Computed values

Nb2Cr3Al (space group R-3m) / r2SCAN / calculated band gap: 0.00 eV
Cs3Y2US6 (space group C2/m) / HSE06 / calculated band gap: 0.77 eV
CaMg14ZnO16 (space group Pmmm) / HSE06 / calculated band gap: 5.35 eV
La6CrGe2S14 (space group P1) / HSE06 / calculated band gap: 1.86 eV
CdNpBr6 (space group C2/m) / HSE06 / calculated band gap: 2.84 eV
SrSn4Te5 (space group Immm) / HSE06 / calculated band gap: 0.69 eV
SrMgBe2H8 (space group P-3) / r2SCAN / calculated band gap: 4.71 eV
CoPt5As (space group P4/mmm) / HSE06 / calculated band gap: 0.00 eV
BaCuBS3 (space group C2/m) / HSE06 / calculated band gap: 2.09 eV
C18H12 (space group P21/c) / HSE06 / calculated band gap: 2.15 eV
AuIn5S8 (space group F-43m) / HSE06 / calculated band gap: 0.61 eV
C9H11ClN2O (space group P-1) / HSE06 / calculated band gap: 3.67 eV